Mo₂W₂PdPt₇ (space group Pmm2, No. 25)
functional: mBEEF
remark: doubtful: it includes the strain energy of another functional's geometry
mixing energy relative to MoWPt₄ and MoWPd₄ in the Pmmn structure: -5.241 meV atom⁻¹